Simulation summary

Q: What does r2SCAN+rVV10 give for Li2ZnSe2 (P3m1)?
A: The electron effective mass is 0.18 m_e.

Task: estimate the DFT-r2SCAN result for Hf3In3Al2 (P-62m).
Answer: electrons per atom (filled shells, Al 3p) 2.2 and band centre from the Fermi level (filled shells, Al 3p) -3.44 eV

Task: estimate the DFT-r2SCAN result for tetragonal Nd-Mg-Cu compound Nd2MgCu2 (P4/mbm, No. 127).
Answer: absorption of a small sphere in water (400 to 700 nm) 22 μm²/μm³ and absorption of a small sphere in water (700 to 1350 nm) 5.5 μm²/μm³

Q: What does DFT-r2SCAN give for TaWC (P3m1)?
A: The colour CIELAB (L*) is 77, the colour CIELAB (a*) is 1, the colour CIELAB (b*) is 4 and the colour CIELAB (C*) is 4.

Task: estimate the r2SCAN+rVV10 result for Ba8AgAs5 (I-4).
Answer: gap slope with pressure -29.7 meV/GPa, calculated gap slope with log volume 0.93 eV, calculated least direct gap slope with log volume 0.84 eV and hydrostatic bulk modulus 31.4 GPa

Q: What does DFT-r2SCAN give for tetragonal barium calcium rhodium nitride BaCaRh2N2 (P-4m2, No. 115)?
A: The nearest neighbours (Rh–N) is 1.88 Å, the nearest neighbours (Ca–N) is 2.53 Å and the nearest neighbours (Ba–N) is 2.89 Å.

Task: estimate the DFT-HSE06 result for monoclinic cesium lithium uranium telluride Cs2Li2UTe4 (C2/m, No. 12).
Answer: calculated least direct gap 2.02 eV

Q: What does DFT-r2SCAN give for CaNi2Si (R-3m)?
A: The quadrupole coupling size (Ni) is 18.2 MHz, the highest NQR line (Ni) is 9.10 MHz, the field gradient Vzz (Si) is 6.08 ×10²¹ V/m² and the field gradient's asymmetry (Si) is 0.00.

Task: estimate the DFT-r2SCAN result for monoclinic Ti-W compound TiW4 (C2/m, No. 12).
Answer: log moment slope with log volume 6.52 and hydrostatic bulk modulus 268 GPa

Task: estimate the r2SCAN+U shifted to the HSE06 gap result for trigonal CoYTeO6 (P-31c, No. 163).
Answer: onset of direct absorption at 1 per μm 4.70 eV, calculated onset above band gap 0.07 eV, onset of direct absorption at 10 per μm 4.88 eV, direct absorption at 589 nm 0.00 per μm and efficiency of an ideal solar cell 0.5 μm thick by direct absorption 0.0 %

Task: estimate the DFT-r2SCAN result for Ti3PdZn2 (Pmmm).
Answer: resistivity times mean free path along worst axis 14.2 ×10⁻¹⁶ Ω m²

Task: estimate the DFT-r2SCAN result for tetragonal Sr-Sc-In compound SrScIn2 (P4/mmm, No. 123).
Answer: unscreened plasma energy of free electrons 4.24 eV, least unscreened plasma energy over polarisations 3.74 eV, lowest plasmon 11.42 eV, plasmonic quality −ε1/ε2 at 633 nm 0.13, sunlight absorbed by an opaque piece 43 % and daylight through a 10 nm film 25 %